{"compound": "Gd2S3 (gadolinium(III) sulfide)", "space_group": "I-42d", "method": "r2SCAN+rVV10", "largest atomic magnetic moment [μ_B]": 6.97, "magnetisation μ0M [T]": 0.00, "E(lowest non-FM order) − E(FM) [meV per magnetic atom]": -4}
{"compound": "EuGePd", "space_group": "Pnma", "method": "DFT (r2SCAN)", "largest atomic magnetic moment [μ_B]": 6.71, "magnetisation μ0M [T]": 0.00, "unsigned degree of spin polarisation at EF [%]": 0.0, "E(lowest non-FM order) − E(FM) [meV per magnetic atom]": -7}
{"compound": "CsFe2OCl5", "space_group": "C2/m", "method": "r2SCAN+U+rVV10", "largest atomic magnetic moment [μ_B]": 3.75, "magnetisation μ0M [T]": 0.00, "E(lowest non-FM order) − E(FM) [meV per magnetic atom]": -114}
{"compound": "CoGeNiO4", "space_group": "Imma", "method": "DFT-PBE", "largest atomic magnetic moment [μ_B]": 2.46, "magnetisation μ0M [T]": 0.00, "E(lowest non-FM order) − E(FM) [meV per magnetic atom]": -9}
{"compound": "CsCr2F6", "space_group": "C2", "method": "DFT (r2SCAN)", "largest atomic magnetic moment [μ_B]": 3.07, "magnetisation μ0M [T]": 0.00, "E(lowest non-FM order) − E(FM) [meV per magnetic atom]": -6}
{"compound": "O9Ti7", "space_group": "C2/m", "method": "DFT (r2SCAN)", "largest atomic magnetic moment [μ_B]": 0.49, "magnetisation μ0M [T]": 0.00, "unsigned degree of spin polarisation at EF [%]": 0.0}
{"compound": "molysite (iron(III) chloride)", "space_group": "R-3", "measured": "ordered moment 4.3 μB (for Fe, 4.2 K)", "method": "r2SCAN+rVV10", "largest atomic magnetic moment [μ_B]": 3.96, "magnetisation μ0M [T]": 0.00, "E(lowest non-FM order) − E(FM) [meV per magnetic atom]": -8}
{"compound": "AgCrS4Zr", "space_group": "Imma", "method": "DFT (r2SCAN)", "largest atomic magnetic moment [μ_B]": 2.78, "magnetisation μ0M [T]": 0.00, "E(lowest non-FM order) − E(FM) [meV per magnetic atom]": -8}
{"compound": "O6TiV4", "space_group": "P-31m", "method": "r2SCAN+U", "largest atomic magnetic moment [μ_B]": 2.11, "magnetisation μ0M [T]": 0.00}
{"compound": "GeMn2O6", "space_group": "Cmmm", "method": "r2SCAN+U", "largest atomic magnetic moment [μ_B]": 2.54, "magnetisation μ0M [T]": 0.00, "E(lowest non-FM order) − E(FM) [meV per magnetic atom]": -24}
{"compound": "MnPt (platinum manganese)", "space_group": "P4/mmm", "measured": "ordered moment 4.3 μB (for Mn, atomically ordered)", "method": "DFT (r2SCAN)", "largest atomic magnetic moment [μ_B]": 4.04, "magnetisation μ0M [T]": 0.00, "unsigned degree of spin polarisation at EF [%]": 0.0, "E(lowest non-FM order) − E(FM) [meV per magnetic atom]": -186}
{"compound": "BBa2O6Ru", "space_group": "P63mc", "method": "DFT (r2SCAN)", "largest atomic magnetic moment [μ_B]": 1.28, "magnetisation μ0M [T]": 0.00, "E(lowest non-FM order) − E(FM) [meV per magnetic atom]": -23}